{"compound": "Sr3CaMgIn3", "space_group": "R3m, #160", "method": "PBEsol", "polycrystalline P-wave velocity [km s⁻¹]": 3.525, "polycrystalline transverse sound velocity [km s⁻¹]": 2.056, "Debye temperature derived from elastic moduli [K]": 215.3}
{"compound": "In2AlGa3As4Sb2", "space_group": "P1, #1", "method": "r2SCAN", "polycrystalline P-wave velocity [km s⁻¹]": 4.547, "polycrystalline transverse sound velocity [km s⁻¹]": 2.611, "Debye temperature derived from elastic moduli [K]": 289.4}